DFT results

DFT-r2SCAN run on Sc3Cu in No. 62 finished: average atomic basin volume of scandium from Bader analysis = 15.2 Å³, average atomic basin volume of copper from Bader analysis = 33.5 Å³
DFT-r2SCAN run on cementite (triiron carbide) in No. 62 finished: average atomic basin volume of iron from Bader analysis = 9.9 Å³, average atomic basin volume of carbon from Bader analysis = 8.8 Å³
DFT-r2SCAN run on Sc3CoGa2 in No. 62 finished: average atomic basin volume of scandium from Bader analysis = 12.6 Å³, average atomic basin volume of cobalt from Bader analysis = 19.6 Å³, average atomic basin volume of gallium from Bader analysis = 27.2 Å³
r2SCAN+rVV10 run on Cs2PdBr2F4 in No. 139 finished: average atomic basin volume of cesium from Bader analysis = 34.2 Å³, average atomic basin volume of palladium from Bader analysis = 11.6 Å³, average atomic basin volume of bromine from Bader analysis = 31.8 Å³, average atomic basin volume of fluorine from Bader analysis = 15.2 Å³
r2SCAN+U run on CuFeAtO6 in No. 102 finished: average atomic basin volume of copper from Bader analysis = 7.9 Å³, average atomic basin volume of iron from Bader analysis = 7.5 Å³, average atomic basin volume of astatine from Bader analysis = 12.8 Å³, average atomic basin volume of oxygen from Bader analysis = 12.4 Å³
DFT-r2SCAN run on Y2Zn15Al2 in No. 166 finished: average atomic basin volume of yttrium from Bader analysis = 16.4 Å³, average atomic basin volume of zinc from Bader analysis = 15.6 Å³, average atomic basin volume of aluminum from Bader analysis = 14.6 Å³
DFT-r2SCAN run on InTaS2 in No. 194 finished: average atomic basin volume of indium from Bader analysis = 27.0 Å³, average atomic basin volume of tantalum from Bader analysis = 12.9 Å³, average atomic basin volume of sulfur from Bader analysis = 21.9 Å³
DFT-r2SCAN run on Cs2ReClF5 in No. 107 finished: average atomic basin volume of cesium from Bader analysis = 36.2 Å³, average atomic basin volume of rhenium from Bader analysis = 11.7 Å³, average atomic basin volume of chlorine from Bader analysis = 29.4 Å³, average atomic basin volume of fluorine from Bader analysis = 16.7 Å³
DFT-r2SCAN run on NaUVO6 in No. 14 finished: average atomic basin volume of sodium from Bader analysis = 9.6 Å³, average atomic basin volume of uranium from Bader analysis = 14.2 Å³, average atomic basin volume of vanadium from Bader analysis = 7.1 Å³, average atomic basin volume of oxygen from Bader analysis = 16.3 Å³
DFT-r2SCAN run on BaSrAg in Pbca finished: average atomic basin volume of barium from Bader analysis = 41.2 Å³, average atomic basin volume of strontium from Bader analysis = 30.1 Å³, average atomic basin volume of silver from Bader analysis = 57.2 Å³
r2SCAN+rVV10 run on Sn4SbSeS2 in P2/m finished: average atomic basin volume of tin from Bader analysis = 22.9 Å³, average atomic basin volume of antimony from Bader analysis = 32.0 Å³, average atomic basin volume of selenium from Bader analysis = 29.4 Å³, average atomic basin volume of sulfur from Bader analysis = 26.0 Å³
DFT-r2SCAN run on Ni7Ge in Fm-3m finished: average atomic basin volume of nickel from Bader analysis = 10.6 Å³, average atomic basin volume of germanium from Bader analysis = 12.2 Å³
r2SCAN+rVV10 run on AlSBr in No. 29 finished: average atomic basin volume of aluminum from Bader analysis = 5.2 Å³, average atomic basin volume of sulfur from Bader analysis = 32.8 Å³, average atomic basin volume of bromine from Bader analysis = 40.9 Å³
DFT-r2SCAN run on Sc6C2Bi3 in No. 139 finished: average atomic basin volume of scandium from Bader analysis = 11.9 Å³, average atomic basin volume of carbon from Bader analysis = 19.2 Å³, average atomic basin volume of bismuth from Bader analysis = 43.3 Å³
DFT-r2SCAN run on CaPdSn4 in No. 11 finished: average atomic basin volume of calcium from Bader analysis = 15.7 Å³, average atomic basin volume of palladium from Bader analysis = 21.7 Å³, average atomic basin volume of tin from Bader analysis = 28.2 Å³
DFT-r2SCAN run on RbNaSO4 in P21/m finished: average atomic basin volume of rubidium from Bader analysis = 24.8 Å³, average atomic basin volume of sodium from Bader analysis = 8.7 Å³, average atomic basin volume of sulfur from Bader analysis = 3.6 Å³, average atomic basin volume of oxygen from Bader analysis = 16.9 Å³